First-principles data

When O_i point defect near the interface of a-Al$_2$O$_3$ on a-SiO$_2$ (2.7 Å from interface 1 in a-Al$_2$O$_3$, coordinated by 1 Al and 1 Si in the 0 charge state and by 3 Al in the -2 charge state) is calculated with HSE06 hybrid DFT (remark: one site in one model; a metastable level; includes a wider rearrangement of the stack; not converged with the cell's size; its depth differs with its charge; this method missed its lab check), the (-1/-2) charge transition level above the VBM of amorphous Al$_2$O$_3$ is 0.49 eV, the trap depth below the conduction band of amorphous Al$_2$O$_3$, -1/-2 transition is 4.95 eV, the (-1/-2) charge transition level above the VBM of amorphous SiO$_2$ is 1.01 eV and the trap depth below the conduction band of amorphous SiO$_2$, -1/-2 transition is 6.46 eV.
We ran HSE06 hybrid DFT on N_O point defect close to the interface of amorphous Al$_2$O$_3$ on amorphous InGa$_3$Zn$_2$O$_8$ (site with 1 Ga, 2 In and 1 Zn neighbors in amorphous InGa$_3$Zn$_2$O$_8$, 6.3 Å away from interface 1) (remark: one site in one model; a metastable level; the glass itself may hold the carrier; includes a wider rearrangement of the stack; a lower state of another sort isn't counted; not converged with the cell's size; an unsure charge correction; this method missed its lab check) and found that its (+4/+3) charge transition level above the VBM of amorphous Al$_2$O$_3$ is 1.93 eV and its trap depth below the conduction band of amorphous Al$_2$O$_3$, +4/+3 transition is 3.51 eV.